First-principles data

[r²SCAN+rVV10] rhombohedral tin sesquiselenide (Sn2Se3) (R-3c): average volume of tin atoms by Bader partitioning = 20.0 Å3, average volume of selenium atoms by Bader partitioning = 32.2 Å3
[r2SCAN] KGe2N3 (Cmc21): shortest Ge–N bond length = 1.78 Å, shortest K–N bond length = 2.70 Å